First-principles data

Crystal; Space group; Method; Result
RhCoTa4; P4/mcc; r2SCAN; "field gradient Vzz (Ta) 11.7 ×10²¹ V/m²; field gradient's asymmetry (Ta) 0.30; quadrupole coupling size (Ta) 896 MHz; highest NQR line (Ta) 190 MHz; field gradient Vzz (Co) 2.51 ×10²¹ V/m²; field gradient's asymmetry (Co) 0.00"
Sr(H2S)(SH)2; Pmc21; r2SCAN+rVV10; "field gradient Vzz (Sr) 2.80 ×10²¹ V/m²; field gradient's asymmetry (Sr) 0.83; quadrupole coupling size (Sr) 20.6 MHz; highest NQR line (Sr) 3.24 MHz"
Mn8KO16; P-1; r2SCAN+U; "field gradient Vzz (K) 0.46 ×10²¹ V/m²; field gradient's asymmetry (K) 0.74; quadrupole coupling size (K) 0.676 MHz; highest NQR line (K) 0.368 MHz"
Co6HfP4; P-6m2; r2SCAN; "field gradient Vzz (Hf) -10.1 ×10²¹ V/m²; field gradient's asymmetry (Hf) 0.00; quadrupole coupling size (Hf) 826 MHz; highest NQR line (Hf) 177 MHz"
Au4Cu2La3; C2/m; r2SCAN; "field gradient Vzz (Cu) 7.21 ×10²¹ V/m²; field gradient's asymmetry (Cu) 0.00; quadrupole coupling size (Cu) 38.3 MHz; highest NQR line (Cu) 19.2 MHz"
RuCaF6; R-3; r2SCAN; "field gradient Vzz (Ca) -1.13 ×10²¹ V/m²; field gradient's asymmetry (Ca) 0.11; quadrupole coupling size (Ca) 1.12 MHz; highest NQR line (Ca) 0.240 MHz; field gradient Vzz (Ru) 25.0 ×10²¹ V/m²; field gradient's asymmetry (Ru) 0.05"
Ag2ICl2; Immm; r2SCAN+rVV10; "field gradient Vzz (Cl) -2.74 ×10²¹ V/m²; field gradient's asymmetry (Cl) 0.77; quadrupole coupling size (Cl) 5.41 MHz; highest NQR line (Cl) 2.96 MHz"
Cs4Cl3F; Cmmm; r2SCAN+rVV10; "field gradient Vzz (F) -0.35 ×10²¹ V/m²; field gradient's asymmetry (F) 0.97"
LaAsOSe2; P4/nmm; r2SCAN+rVV10; "field gradient Vzz (La) 6.88 ×10²¹ V/m²; field gradient's asymmetry (La) 0.00; quadrupole coupling size (La) 34.3 MHz; highest NQR line (La) 7.35 MHz; field gradient Vzz (As) -9.97 ×10²¹ V/m²; field gradient's asymmetry (As) 0.00"
CuPd2Mg3; P4/mmm; r2SCAN; "field gradient Vzz (Pd) 1.37 ×10²¹ V/m²; field gradient's asymmetry (Pd) 0.00; quadrupole coupling size (Pd) 21.9 MHz; highest NQR line (Pd) 6.57 MHz; field gradient Vzz (Cu) 0.07 ×10²¹ V/m²; field gradient's asymmetry (Cu) 0.00"
SnGa2Ag2; P4/mbm; r2SCAN; "field gradient Vzz (Sn) -7.67 ×10²¹ V/m²; field gradient's asymmetry (Sn) 0.00"
SnAlS2; P3m1; r2SCAN+rVV10; "field gradient Vzz (Al) 0.26 ×10²¹ V/m²; field gradient's asymmetry (Al) 0.00; quadrupole coupling size (Al) 0.928 MHz; highest NQR line (Al) 0.278 MHz"
CoK4P2S8; P-1; r2SCAN+rVV10; "field gradient Vzz (Co) 9.80 ×10²¹ V/m²; field gradient's asymmetry (Co) 0.43; quadrupole coupling size (Co) 99.5 MHz; highest NQR line (Co) 20.9 MHz; field gradient Vzz (P) -2.09 ×10²¹ V/m²; field gradient's asymmetry (P) 0.94"
LiRbBr2; Cmcm; r2SCAN+rVV10; "field gradient Vzz (Rb) -1.02 ×10²¹ V/m²; field gradient's asymmetry (Rb) 0.60; quadrupole coupling size (Rb) 3.29 MHz; highest NQR line (Rb) 1.74 MHz; field gradient Vzz (Li) -0.035 ×10²¹ V/m²; field gradient's asymmetry (Li) 0.64"
Ca2ScIn3; Cmmm; r2SCAN; "field gradient Vzz (Sc) -0.68 ×10²¹ V/m²; field gradient's asymmetry (Sc) 0.87; quadrupole coupling size (Sc) 3.59 MHz; highest NQR line (Sc) 0.708 MHz"
ZrInAgTe3; P21/m; r2SCAN+rVV10; "field gradient Vzz (Zr) -3.94 ×10²¹ V/m²; field gradient's asymmetry (Zr) 0.19; quadrupole coupling size (Zr) 16.8 MHz; highest NQR line (Zr) 5.00 MHz"
Sr2Pd4Zn3Al; P-4m2; r2SCAN; "field gradient Vzz (Sr) -1.02 ×10²¹ V/m²; field gradient's asymmetry (Sr) 0.37; quadrupole coupling size (Sr) 7.55 MHz; highest NQR line (Sr) 1.24 MHz; field gradient Vzz (Al) -0.15 ×10²¹ V/m²; field gradient's asymmetry (Al) 0.00"
AlInPt4Y2; P-3m1; r2SCAN; "field gradient Vzz (Y) -4.02 ×10²¹ V/m²; field gradient's asymmetry (Y) 0.00; field gradient Vzz (In) 13.6 ×10²¹ V/m²; field gradient's asymmetry (In) 0.00; quadrupole coupling size (In) 254 MHz; highest NQR line (In) 42.3 MHz"
HfAu6Zn5; P2/m; r2SCAN; "field gradient Vzz (Hf) -5.02 ×10²¹ V/m²; field gradient's asymmetry (Hf) 0.51; quadrupole coupling size (Hf) 409 MHz; highest NQR line (Hf) 85.2 MHz"
PdFrF5; Imma; r2SCAN; "field gradient Vzz (Fr) 9.48 ×10²¹ V/m²; field gradient's asymmetry (Fr) 0.06"
MnY3C3; Cmcm; r2SCAN; "field gradient Vzz (Mn) 4.65 ×10²¹ V/m²; field gradient's asymmetry (Mn) 0.80; quadrupole coupling size (Mn) 37.1 MHz; highest NQR line (Mn) 10.1 MHz"
Pd2YbSiP; I4mm; r2SCAN; "field gradient Vzz (Si) 0.48 ×10²¹ V/m²; field gradient's asymmetry (Si) 0.00; field gradient Vzz (P) 2.39 ×10²¹ V/m²; field gradient's asymmetry (P) 0.00"
Ga2In5Sc4; P2/m; r2SCAN; "field gradient Vzz (Ga) -2.44 ×10²¹ V/m²; field gradient's asymmetry (Ga) 0.55; quadrupole coupling size (Ga) 10.1 MHz; highest NQR line (Ga) 5.30 MHz"
InAuAg4; Cmmm; r2SCAN; "field gradient Vzz (In) 1.29 ×10²¹ V/m²; field gradient's asymmetry (In) 0.48; quadrupole coupling size (In) 24.2 MHz; highest NQR line (In) 3.95 MHz"
GdSnGe; Cmcm; r2SCAN; "field gradient Vzz (Ge) -10.5 ×10²¹ V/m²; field gradient's asymmetry (Ge) 0.51; quadrupole coupling size (Ge) 50.0 MHz; highest NQR line (Ge) 8.15 MHz"
Ba2Ag4GeBi3; P-4m2; r2SCAN+rVV10; "field gradient Vzz (Ba) 2.23 ×10²¹ V/m²; field gradient's asymmetry (Ba) 0.57; quadrupole coupling size (Ba) 12.7 MHz; highest NQR line (Ba) 6.69 MHz; field gradient Vzz (Ge) -13.3 ×10²¹ V/m²; field gradient's asymmetry (Ge) 0.00"
Hf2Ga2Al3; C2/m; r2SCAN; "field gradient Vzz (Hf) -15.2 ×10²¹ V/m²; field gradient's asymmetry (Hf) 0.39; quadrupole coupling size (Hf) 1236 MHz; highest NQR line (Hf) 261 MHz; field gradient Vzz (Ga) 2.57 ×10²¹ V/m²; field gradient's asymmetry (Ga) 0.60"
ZrHg3Se2Br6; P-3m1; r2SCAN+rVV10; "field gradient Vzz (Br) 15.1 ×10²¹ V/m²; field gradient's asymmetry (Br) 0.38; quadrupole coupling size (Br) 112 MHz; highest NQR line (Br) 57.6 MHz"
Ca3AsP; P21/c; r2SCAN+rVV10; "field gradient Vzz (As) -2.88 ×10²¹ V/m²; field gradient's asymmetry (As) 0.62; quadrupole coupling size (As) 21.6 MHz; highest NQR line (As) 11.5 MHz; field gradient Vzz (P) 2.15 ×10²¹ V/m²; field gradient's asymmetry (P) 0.52"
NbSI; F-43m; r2SCAN+rVV10; "field gradient Vzz (Nb) 3.36 ×10²¹ V/m²; field gradient's asymmetry (Nb) 0.50; quadrupole coupling size (Nb) 26.0 MHz; highest NQR line (Nb) 4.25 MHz; field gradient Vzz (S) -1.88 ×10²¹ V/m²; field gradient's asymmetry (S) 0.44"
AlScSi; Cmcm; r2SCAN; "field gradient Vzz (Sc) 0.36 ×10²¹ V/m²; field gradient's asymmetry (Sc) 0.35; quadrupole coupling size (Sc) 1.92 MHz; highest NQR line (Sc) 0.406 MHz; field gradient Vzz (Al) -1.36 ×10²¹ V/m²; field gradient's asymmetry (Al) 0.36"
FeHfH3; Cmcm; r2SCAN; "field gradient Vzz (Hf) -7.20 ×10²¹ V/m²; field gradient's asymmetry (Hf) 0.78; quadrupole coupling size (Hf) 586 MHz; highest NQR line (Hf) 117 MHz; field gradient Vzz (Fe) -0.85 ×10²¹ V/m²; field gradient's asymmetry (Fe) 0.14"